Computed values

[DFT (r2SCAN)] K2ReH9 [P-62m] (remark: signs depend on the cell's orientation): piezoelectric charge coefficient d11 = 8.4 pC/N
[DFT (r2SCAN)] As1 Cd1 Ge1 P1 Sn1 [P1]: cell volume per atom = 24.1 Å³/atom
[DFT (r2SCAN)] C15 NbCr2: average Nb vibrational frequency ω_av = 171 cm⁻¹, average Cr vibrational frequency ω_av = 235 cm⁻¹
[PBEsol + spin-orbit coupling] ZrTe4 [P4/mcc]: transition temperature T_c calculated with μ* set to 0.10 = 0.00 K, transition temperature T_c calculated with μ* set to 0.16 = 0.00 K
[DFT (r2SCAN)] PrLuO3 [Pnma], at 300 K: median MFP of heat-carrying phonons = 34 nm, median heat-carrier speed = 2.7 km/s, median τ_ph (heat carriers) = 9.8 ps
[DFT (r2SCAN)] B4 La5 N9 [Pbcm], T = 300 K: median MFP of heat-carrying phonons = 26 nm, median heat-carrier speed = 2.8 km/s, median τ_ph (heat carriers) = 7.1 ps
[r²SCAN+U] Ba3 Mn1 O9 Ta2 [P-3m1]: one-dimensional r.m.s. amplitude of vibration of barium atoms at 298 K = 0.080 Å, one-dimensional r.m.s. amplitude of vibration of manganese atoms at 298 K = 0.071 Å, one-dimensional r.m.s. amplitude of vibration of tantalum atoms at 298 K = 0.055 Å, one-dimensional r.m.s. amplitude of vibration of oxygen atoms at 298 K = 0.090 Å
[HSE06 + spin-orbit coupling] Al2 Ca4 Mg1 O14 Si3 [P1], electron carriers: maximum S²σ/τ at 300 K = 2.8 ×10¹⁰ W/(m K² s), maximum S²σ/τ at 600 K = 7.9 ×10¹⁰ W/(m K² s), maximum S²σ/τ at 900 K = 14 ×10¹⁰ W/(m K² s)